Calculated properties

| Crystal | Symmetry | System | Theory | Surface energy γ [J/m²] |
|---|---|---|---|---|
| (110)-oriented AlCo₂Ta surface | P4/mmm | t_film = 3.9 Å | GGA-PBEsol | 2.40 |